First-principles data

[r2SCAN] amorphous InGaZnO4 of low density (5.24 g/cm³), O atom (of a hydroxyl; neighbours Ga at 1.88 Å (which has 4 O), Zn at 1.93 Å (4 O); H at 1.005 Å; 1.0 Å from the defect) at interstitial H (charge +1; as a hydroxyl; nearest metals Ga at 2.5 Å, Zn at 2.5 Å, Zn at 2.9 Å, In at 3.1 Å and In at 3.4 Å) (remark: not checked against measurements; a learned potential made the glass; without the cell's charged background, about 0.2 eV higher per unit of positive charge; with the core hole its sign may differ): initial-state O 1s binding-energy shift (relative to its element's mean in the defect-free film) = 0.61 eV, initial-state O 1s binding-energy shift (relative to the same atom without the defect) = 0.72 eV